Calculated properties

formula	system	theory	remark	²H QCC (C_Q) [MHz]	electric field gradient asymmetry parameter
non-crystalline In-Zn oxide of metal composition In:Zn = 2:1	H atom (of a hydroxyl; nearest O at 0.988 and 1.77 Å; its O has In at 2.25 Å (which has 6 O), In at 2.26 Å (5 O), In at 2.39 Å (6 O)) at interstitial H (charge -1; as a hydroxyl; nearest metals In at 2.6 Å, In at 2.8 Å, In at 2.8 Å, In at 2.8 Å and In at 3.2 Å)	HSE06 on r2SCAN geometries	such values missed their lab check, which had only other elements; a learned potential made the glass; it may ionize in a larger cell; metals trap two of the electrons, and in HSE06 such forms are almost never as stable as charge +1; includes a lasting rearrangement of the glass	0.224	0.01
a-InGaZnO (In:Ga:Zn = 2:1:3)	H atom (of a hydroxyl; nearest O at 0.975 and 2.00 Å; its O has In at 2.16 Å (which has 6 O), In at 2.20 Å (6 O), In at 2.36 Å (6 O)) at interstitial H (charge +1; as a hydroxyl; nearest metals In at 2.5 Å, Zn at 2.6 Å, In at 2.6 Å, Zn at 2.7 Å and Zn at 2.8 Å)	HSE06 on r2SCAN geometries	such values missed their lab check, which had only other elements; a learned potential made the glass	0.268	0.05